{"compound": "hydroxylated monoclinic HfO2(-111), with 2.3 terminal OH and 2.3 bridging OH per nm²", "system": "F atom (bonded to 2 Hf of the surface) of reacted ClF3 (split into ClF2 (on Hf) and F (on Hf)), coverage 0.76 per nm²", "method": "r2SCAN+rVV10", "remark": "other products may be lower", "minimum F–Hf bond distance to the substrate [Å]": 2.09, "longest adsorbate–surface F–Hf bond [Å]": 2.27, "height relative to the topmost heavy atom of the surface before adsorption [Å]": -0.4}